Simulation summary

Within PET-OMat-S (machine-learned potential), a Ni dopant on a Rh site in PdRh2 (I4/mmm, tetragonal) (1/18 substitution) is found to have a substitution energy of 0.1 eV.

Within hybrid DFT (HSE06), a neutral missing Lu atom in AlPtLu (Pnma, orthorhombic) (24-atom simulation cell, with respect to the elemental phases) (remark: doubtful: it includes the strain energy of another functional's geometry) is found to have a formation energy of 3.4 eV.

Within hybrid DFT (HSE06), a F dopant on an O site in BiBa3NaO6 (R-3c, rhombohedral) (1/24 substitution) is found to have a substitution energy of -1.5 eV.

a (001)-oriented InIr4Se8 surface (F-43m, cubic) (film 10.6 angstroms in thickness) was studied in DFT (r2SCAN), where its surface energy equals 0.5 J/m2.

Within hybrid DFT (HSE06), a neutral missing Cr atom in HCrO2 (Cc, monoclinic) (32-site supercell) is found to have a computed widest gap near the Fermi level of 0.951 eV, a computed gap between filled and empty levels of 0.708 eV, a net spin moment of the cell of 2 μB and a largest spin moment on one atom of 2.531 μB. In experiments on HCrO2 (phase not stated), the optical gap is 3.0 eV (n-type inner layer of passive film on Cr, pH 8.5 buffer, photocurrent spectroscopy).

Al2Co2RhRuTi2 (P-4m2, tetragonal) was studied in WC, where its computed band gap equals 0.0 eV.

A neutral missing Ga atom in GaIrZr4 (I422, tetragonal) (24-atom simulation cell, with respect to the elemental phases) was studied in PET-OMAD-S (machine-learned potential), where its formation energy equals 2.2 eV.

a (010)-oriented Cr4N surface (Fdd2, orthorhombic) (film 6.9 angstroms in thickness) was studied in EV93, where its work function equals 3.2 eV.

Within DFT (PBEsol), the (100) surface of CrB-type ScSi (Cmcm) (5.9 Å film) is found to have a work function of 4.0 eV.

Within DFT (LDA), a (001)-oriented Sn2RhCa surface (Cmcm, orthorhombic) (film 7.5 angstroms in thickness) (remark: doubtful: it includes the strain energy of another functional's geometry) is found to have a surface energy of 1.2 J/m2.

Within r2SCAN+D3(BJ), neutral H at an interstitial site in NbZrTe4 (P-3m1, trigonal) (24-atom simulation cell, with respect to the elemental phases) is found to have a formation energy of 0.1 eV.

Within PBEsol+DMFT, Mn2La2CGe2 (C2/m, monoclinic) is found to have a computed band gap of 0.0 eV.

Ti6CN3 (P21/m) was studied in PET-OMat-S (machine-learned potential), where its formation energy equals -1.3 eV/atom.

A free-standing 2D crystal of Ga2Fe2S5 (P63/mmc, hexagonal) (1-layer-thick film) was studied in DFT (r2SCAN) (remark: not the ground state; doubtful: the cells may differ in a second way, such as a distortion that only some of them made, so their differences needn't come from the stated change), where its density of states within about 0.2 eV of the Fermi level equals 0.502 states/eV per atom.

Within r2SCAN+SOC, a neutral missing Ti atom in ordered Hf0.5Ti0.5Al2 (F-43m, cubic) (48-atom simulation cell, with respect to the elemental phases) is found to have a formation energy of 2.9 eV.

Cr3KCs2Te6 (C2/m, monoclinic) was studied in DFT (LDA), where its computed band gap equals 0.4 eV.